r2SCAN on r2SCAN+rVV10 geometries predicts that an Ir atom (bonded to 9 C) of intact adsorbed (1,5-cyclooctadiene)(ethylcyclopentadienyl)iridium on (2×2) phase of fcc-site O on Ir(111) at 1/4 ML coverage (coverage 0.98 × 10¹⁴ cm⁻²) has a Bader charge of Ir (ground state) of 0.55 e, a Bader charge of Ir (with the core hole, counting its charge) of 0.42 e and an adsorbate's gain of Bader electrons with the core hole (which overstates the charge transfer) of 0.57.